1. Ag4Pd2Ni2Mg (Immm, no. 71): DFT (r2SCAN) (remark: doubtful: the cells may be in different spin or electronic states, so their differences needn't come from the stated change) energy of mixing from MgPd4Ag4 and MgNi4Ag4 in the I4/mmm structure 24.6 meV/atom